## trigonal CSi5 in P3m1, No. 156
PET-OMAD-S (machine-learned potential) results
remark: without LO-TO splitting
highest Γ-point phonon frequency: 727 cm⁻¹